formula & space group & functional & result \\
\hline
RbY(SeO3)Cl2 & P-1 & DFT (r2SCAN) & energy of formation -2.23 eV/atom \\
Si: the Si(001) surface with 2 Ge and 3 H added, structure c74e1b & - & PBEsol & energy from the start -0.67 eV \\